First-principles data

formula  system  functional  remark  shortest N–C bond [Å]  longest N–C bond [Å]  interatomic distance between bonded N and Hf atoms [Å]  height above the topmost non-hydrogen atom of the adsorbate-free surface [Å]
OH-terminated α-cristobalite SiO2(101) bearing 4.9 single Si–OH groups per square nanometer  N atom (in C8H19HfN2; bonded to 2 C and Hf) of the adsorbed product of the step O-Hf(NEt2)3* → O-Hf(NEt2)(NEtCHMe)* + HNEt2 (earlier: Hf(NEt2)4 binds at O-H and loses NEt2 as HNEt2), surface concentration Γ = 0.61 nm⁻²  r2SCAN+rVV10  the product may have lower forms  1.44  1.47  1.94  2.7